When CoNi2Ga (space group P4/mmm) is calculated with DFT-r2SCAN, the density of states within about 0.4 eV of the Fermi level is 0.614 states/eV per atom, the spin polarisation near the Fermi level is -54.39 % and the largest spin moment on one atom is 1.787 μB.
We ran DFT-PBEsol on orthorhombic W2MoTi3Ge2Si (space group Amm2, orthorhombic) and found that its density of states within about 0.4 eV of the Fermi level is 0.754 states/eV per atom, its shear modulus (Hill average) is 85.75 GPa, its Young's modulus (Hill average) is 224.5 GPa, its highest zone-centre vibration of the computed cell is 471.3 cm⁻¹, its energy of mixing from Ti3Mo3Ge2Si and Ti3W3Ge2Si in the P-62m structure is -1.292 meV/atom and its Poisson's ratio (Hill average) is 0.309.
When orthorhombic Co4Zr3Ge4 (space group Immm, orthorhombic) is calculated with DFT-HSE06, the density of states within about 0.4 eV of the Fermi level is 0.387 states/eV per atom.
We ran DFT-r2SCAN on monoclinic Ga2SbSe (space group C2/m, monoclinic) and found that its density of states within about 0.4 eV of the Fermi level is 0.345 states/eV per atom.
When Hf2MoPt (space group P4/mmm) is calculated with DFT-HSE06, the density of states within about 0.4 eV of the Fermi level is 0.505 states/eV per atom.
We ran DFT-r2SCAN on orthorhombic BiIn3Ba (space group Fmm2, orthorhombic) and found that its density of states within about 0.4 eV of the Fermi level is 0.412 states/eV per atom.
We ran DFT-r2SCAN on orthorhombic Ni2LiP2 (space group Fmmm, orthorhombic) and found that its density of states within about 0.4 eV of the Fermi level is 0.491 states/eV per atom.
When Nb8MoW (space group P-1) is calculated with DFT-r2SCAN, the density of states within about 0.4 eV of the Fermi level is 1.104 states/eV per atom, the shear modulus (Hill average) is 36.32 GPa, the Young's modulus (Hill average) is 102.5 GPa, the highest zone-centre vibration of the computed cell is 220.7 cm⁻¹, the energy of mixing from Nb4Mo and Nb4W in the I4/m structure is 0.483 meV/atom and the Poisson's ratio (Hill average) is 0.411.